PBEsol run on Mn2As (P4/nmm), [110] axis strained uniaxially by -1.2% finished: net spin moment = 1.62 Bohr magnetons per atom
r2SCAN run on IrCo2Ni (Pmm2) finished: net spin moment = 1.27 Bohr magnetons per atom
PBE+U run on BaCo2B2O6 (I4/mcm) finished: net spin moment = 0.00 Bohr magnetons per atom
PBE run on RuCoMnNi (Pmmm), lattice fixed to that of RuCoPdNi (remark: doubtful) finished: net spin moment = 0.97 Bohr magnetons per atom
PBE+U run on Li3Fe4NiO8 (C2/m) finished: net spin moment = 0.44 Bohr magnetons per atom
r2SCAN run on Na2CrP2O8 (Pba2) finished: net spin moment = 0.15 Bohr magnetons per atom
PBE+U run on Sr4VOsO8 (Cmmm) finished: net spin moment = 0.13 Bohr magnetons per atom
LDA run on Mn3FePt12 (P4/mmm) finished: net spin moment = 1.03 Bohr magnetons per atom
PBEsol run on PbBiFeTiO6 (Imm2), -0.5% equibiaxial strain in (100) finished: net spin moment = 0.50 Bohr magnetons per atom
PBE run on Fe3RhCo2 (Pmma) finished: net spin moment = 2.19 Bohr magnetons per atom
PBE run on hcp Co (P63/mmc), -1% biaxial strain in the (0001) plane finished: net spin moment = 1.57 Bohr magnetons per atom; vs experimental value: unstrained Co (P63/mmc): saturation moment per atom = 1.72 μB (from saturation magnetisation)
PBE run on Mn3Si (I4/mmm), lattice fixed to that of Mn3Ga finished: net spin moment = 0.25 Bohr magnetons per atom
r2SCAN run on Bi2TiFeO6 (Amm2) finished: net spin moment = 0.40 Bohr magnetons per atom
PBEsol run on Nb2TiVO8 (Pmmm), +1.5% equibiaxial strain in (001) finished: net spin moment = 0.17 Bohr magnetons per atom
LDA run on WVS4 (P-6m2) finished: net spin moment = 0.00 Bohr magnetons per atom
LDA (VWN) run on CrHfN2 (P4/mmm) finished: net spin moment = 0.70 Bohr magnetons per atom
PBEsol run on TiCo2Al (P4/mmm), [001] axis strained uniaxially by -4.5% finished: net spin moment = 0.14 Bohr magnetons per atom; vs experimental value: unstrained TiCo2Al (L2_1, Fm-3m): saturation moment per atom = 0.175 μB
BLYP run on TiMo2NbO8 (C2/m) (remark: not the ground state) finished: net spin moment = 0.17 Bohr magnetons per atom
r2SCAN run on Sr2MnTeO6 (C2/m) finished: net spin moment = 0.50 Bohr magnetons per atom
revPBE run on GdAg3B (Pm-3m) finished: net spin moment = 1.51 Bohr magnetons per atom
r2SCAN run on RbFeVF6 (Imma) finished: net spin moment = 0.00 Bohr magnetons per atom
PBE run on ordered CrAs0.5P3.5 (Cc) finished: net spin moment = 0.20 Bohr magnetons per atom
PBEsol run on CrTiNbN3 (P-3m1) finished: net spin moment = 0.35 Bohr magnetons per atom
PBE run on La2MoFeSi2 (P-4m2) finished: net spin moment = 0.36 Bohr magnetons per atom